Calculations on the BeCdZnTe₃ (112̄0) surface [P3m1, No. 156] (4.3 Å film) with HSE06 yield an E_surf of 0.17 J m⁻². Calculations on the Mg₂Pb₃S₄Se (112̄0) surface [R3̄m, No. 166] (4.0 Å film) with r²SCAN yield a theoretical band gap Eg of 2.79 eV. Calculations on the Sr₄S₃ (101̄1) surface [R3̄m, No. 166] (7.3 Å film) with r²SCAN yield a workfunction of 3.32 eV. Calculations on a neutral Cs vacancy in CsRhSe2 [P-3m1] (36-atom cell, from the pure elements) with vdW-DF-cx (remark: doubtful: it includes the strain energy of another functional's geometry) yield an energy of formation of 1.79 eV. With HSE06, we obtain for a neutral Se-on-Pb antisite (SePb) (next to 3 S and 3 Te) in ordered PbS₀.₃₇₅Se₀.₁₂₅Te₀.₅ [R3̄m, No. 166] (32-atom cell, from the pure elements) (remark: doubtful: it includes the strain energy of another functional's geometry) an energy of formation of 2.11 eV. Calculations on Cr substituting for Mo in Mo3Al2C [P4132] (1 in 12) with OFR2 (remark: doubtful: it includes the strain energy of another functional's geometry) yield a substitution energy E_sub of 0.09 eV. Calculations on CsKPdH₂ [I4mm, No. 107] with r²SCAN yield a formation energy per atom of -0.29 eV per atom. Calculations on Ba-site Cs (CsBa) (site 1 of 2) in barium bromide [P31m, No. 157] (1 in 9) with r²SCAN yield a theoretical largest energy gap near the Fermi level of 4.334 eV and a theoretical ε(lowest unoccupied) − ε(highest occupied) of 0.000 eV. Calculations on Nb-site Ta (TaNb) in Nb₂Mn₃Ge [P6₃/mmc, No. 194] (1 in 12) with r²SCAN yield a substitution energy E_sub of -0.06 eV. With LDA+U, we obtain for Cu substituting for Ge in ZrGeO4 [I41/a] (1 in 4) a total magnetic moment per cell of 1 Bohr magnetons and a largest atomic spin magnetic moment of 0.246 Bohr magnetons. With MACE-MPA-0 (machine-learned potential), we obtain for a neutral K-on-Na antisite in KNaLi2S2 [P4mm] (24-atom cell, from the pure elements) an energy of formation of -0.12 eV. With GGA-PBEsol, we obtain for Mg-site Ag (AgMg) in MgPb₃S₄ [C2/m, No. 12] (1 in 6) an a of 6.999 Å, a b-axis length of 4.032 Å, a c lattice constant of 26.81 Å, an average distance from the dopant site to its 6 nearest neighbors of 2.797 Å and a lattice volume change on a per-atom basis of -0.166 %. Calculations on Pt-site Au (AuPt) (next to 4 Pd and 8 Pt) in MoPt₆Pd [P4/mmm, No. 123] (1 in 24) with r²SCAN yield a density of states within about 0.4 eV of the Fermi energy of 0.928 states/eV per atom. Calculations on Pd-site Ni (NiPd) in Rh₂PdAl₃ [P4/mmm, No. 123] (1 in 4) with PBEsol+DMFT yield a long-time d-shell moment in the paramagnet (maximum over sites) of 0.073 Bohr magnetons and a largest instantaneous d-shell magnetic moment of 1.122 Bohr magnetons. With HSE06, we obtain for a neutral Ca-on-Au antisite (CaAu) in Ca₂Pd₃Au [R3̄m, No. 166] (24-atom cell) a density of states within about 0.4 eV of the Fermi energy of 0.303 states/eV per atom. With LAK, we obtain for the Pb₂HgS₃ (0 0 1) surface [C2/m, No. 12] (12.0 Å film) a theoretical band gap Eg of 1.35 eV. Calculations on ordered Mg₀.₇₅Cd₀.₂₅Te [Pm3̄m, No. 221] with TM yield a mean atomic volume of 26.1 A^3/atom. Calculations on Cs2TaF2Br4 [C2/m] with r²SCAN yield an a of 10.17 Å, a b-axis length of 10.86 Å and a c lattice constant of 7.383 Å. With r²SCAN, we obtain for LaAg₆Al₆ [C2/m, No. 12] an a of 10.86 Å, a b-axis length of 9.174 Å and a c lattice constant of 5.360 Å. With GAM, we obtain for the VMo₂ (1 1 0) surface [Cmcm, No. 63] (12.0 Å film) (remark: doubtful: it includes the strain energy of another functional's geometry) an E_surf of 3.98 J m⁻². Calculations on the (001) surface of Sr2Pb [Pnma] (20.2 Å film) with r2SCAN+SOC yield a workfunction of 2.55 eV. Calculations on the ordered In₀.₅Ga₀.₅P₀.₅Sb₀.₅ (0 1 0) surface [Cm, No. 8] (4.2 Å film) with r²SCAN yield an E_vac − E_CBM of 3.60 eV. With HSE06, we obtain for a neutral vacant K site (VK) in KRuO₃ [R3̄, No. 148] (70-atom cell) (remark: doubtful: the cells may differ in a second way, such as a distortion that only some of them made, so their differences needn't come from the stated change) a density of states within about 0.4 eV of the Fermi energy of 0.180 states/eV per atom. With GGA-PBEsol, we obtain for the CrSnO₄ (1 0 0) surface [I4̄m2, No. 119] (7.6 Å film) a largest atomic spin magnetic moment of 1.681 Bohr magnetons, a density of states within about 0.2 eV of the Fermi energy of 0.244 states/eV per atom and a degree of spin polarisation around EF of 99.99 %.